DFT results

| crystal | symmetry | case | experiment | functional | remark | result |
|---|---|---|---|---|---|---|
| ordered Mg0.5Hg0.5S0.75Se0.25 | #160 | (11-20) surface, 6.3 Å film | - | r2SCAN meta-GGA | - | ionization potential (IP) 6.06 eV |
| ordered InSe0.5S0.5 | #186 | - | - | LAK | doubtful: it includes the strain energy of another functional's geometry | formation energy -0.76 eV atom⁻¹ |
| CaFe2PAs | I4mm | - | - | DFT (PBEsol) | - | average DOS within approximately ±0.2 eV of the Fermi level 0.443 states/eV per atom |
| zinc-blende InSb | - | (110) surface, 7.0 Å film | ionisation energy 4.77 eV (single crystal, (110) face, photoelectric threshold) | DFT (PBE) | - | ionization potential (IP) 4.60 eV |
| BaCa5 | #12 | (010) surface, 12.0 Å film | - | DFT (PBE) | - | average DOS within approximately ±0.2 eV of the Fermi level 1.424 states/eV per atom |
| delta′-NbN | #194 | - | - | r2SCAN meta-GGA | - | average DOS within approximately ±0.2 eV of the Fermi level 0.177 states/eV per atom; average Fermi velocity 4.522 10⁵ m/s |
| RbAgF3 | #140 | - | - | r2SCAN meta-GGA | - | average DOS within approximately ±0.4 eV of the Fermi level 0.261 states/eV per atom |
| ordered In0.6Ga0.4P0.4As0.6 | #160 | - | - | DFT (PBEsol) | without LO-TO splitting | highest Γ-point phonon frequency 327 1/cm |
| MgZn5O6 | #5 | - | - | MACE-MPA-0 (machine-learned potential) | - | shear modulus (VRH average) 42.41 GPa; Hill-averaged Young's modulus 114.5 GPa |
| GeSSe | - | neutral S vacancy in a sheet, 36-atom cell, from the pure elements | - | PBE+D3(BJ) | doubtful: it includes the strain energy of another functional's geometry | formation enthalpy 0.76 eV |
| alpha-GeTe | - | (11-20) surface, 10.4 Å film | - | r2SCAN meta-GGA | - | ionization potential (IP) 4.94 eV |
| Co2InSb | C2/m | (100) surface, 6.0 Å film | - | DFT (PBEsol) | - | mean NN distance 2.488 Å; vertical distance between the film's topmost and bottommost nuclei 4.379 Å; minimum interatomic distance 2.447 Å |
| GaAlSbBi | #160 | Si substituting for Sb, 1 in 7 | - | rev-vdW-DF2 | doubtful: it includes the strain energy of another functional's geometry | substitutional energy 0.73 eV |
| BaPd2BiAs | #99 | - | - | r2SCAN meta-GGA | - | average DOS within approximately ±0.4 eV of the Fermi level 0.538 states/eV per atom; formation energy referenced to the P4/mmm phases of BaPd2As2 and BaPd2Bi2 -3.319 meV per atom |
| ordered Al0.25Ga0.75N | #215 | - | - | DFT (PBEsol) | - | bulk elastic modulus 192 GPa |
| ordered Cs0.5Na0.5Cl | #166 | (11-20) surface, 11.1 Å film | - | SCAN | - | ionization potential (IP) 5.91 eV |
| tetragonal HfO2 | - | (100) surface, 7.1 Å film | HfO2 (phase not stated): electron affinity 2.7 eV | DFT (PBE) | - | electron affinity 1.99 eV |
| AlB2-type NbB2 | - | neutral Nb vacancy, 24-atom cell | - | r2SCAN meta-GGA | - | mean outward relaxation of the nearest neighbours around the defect -0.044 Å; maximum change in position of a host atom 0.045 Å |
| RuCoAl2 | #123 | neutral Co vacancy, 32-atom cell, from the pure elements | - | MACE-MPA-0 (machine-learned potential) | - | formation enthalpy 1.22 eV |
| ordered NbSe1.75Te0.25 | #156 | neutral Se vacancy (site 5 of 7), 36-atom cell, from the pure elements | - | PBE+D3(BJ) | - | formation enthalpy 2.79 eV |
| calcite-type FeBO3 | R-3c | Mg substituting for Fe, 1 in 8 | - | DFT (PBEsol) | - | net spin magnetization integrated over the cell 4 μ_B; largest atomic spin magnetic moment 3.755 μ_B |
| MnCoGe2 | #191 | Ir substituting for Co, 1 in 9 | - | DFT (PBE) | - | average DOS within approximately ±0.4 eV of the Fermi level 0.628 states/eV per atom; spin polarization near the Fermi level 8.42 %; net spin magnetization integrated over the cell 15.69 μ_B; largest atomic spin magnetic moment 1.945 μ_B |
| FeNiB2 | - | (010) film, about 7 Å thick (on the ordered crystal's own axes), with Pd for the outermost Fe | - | DFT (PBEsol) | - | work function 4.94 eV |
| Pb3Sn2Se2Te3 | #44 | (010) surface, 9.4 Å film | - | HSE06 hybrid DFT | - | theoretical band-gap energy 0.78 eV |
| ordered Mg0.25Cd0.25Zn0.5Te | #115 | neutral Cd antisite on the Te site (next to 2 Cd and 2 Zn), 32-atom cell, from the pure elements | - | PET-OMat-S (machine-learned potential) | - | formation enthalpy 2.80 eV |
| Se | #5 | - | Se (amorphous): shear modulus 3.7 GPa, Young's modulus 9.86 GPa (ultrasonic sound velocity), Poisson's ratio 0.315 (ultrasonic sound velocity) | PBE+D3(BJ) | - | shear modulus (VRH average) 18.72 GPa; Hill-averaged Young's modulus 45.72 GPa; Hill-averaged Poisson ratio 0.221 |
| Ga3PAs2 | Imm2 | (100) surface, 3.9 Å film | - | HSE03 | - | ionization potential (IP) 5.65 eV |
| Ge-I | - | - | - | GFN1-xTB (tight binding) | - | average DOS within approximately ±0.4 eV of the Fermi level 0.056 states/eV per atom |
| ordered Mg0.5Cd0.5Te | #160 | - | - | DFT (PBEsol) | - | average volume per atom 33.6 Å³/atom |
| ordered Ga0.2Al0.8Sb | #160 | - | - | r2SCAN meta-GGA | - | average volume per atom 29.3 Å³/atom |
| TaWMo2S8 | #156 | - | - | DFT-LDA | - | average DOS within approximately ±0.4 eV of the Fermi level 0.187 states/eV per atom |
| FeSe | #129 | Sb substituting for Se, 6.25% Sb | - | rev-vdW-DF2 | doubtful | average DOS within approximately ±0.4 eV of the Fermi level 0.865 states/eV per atom |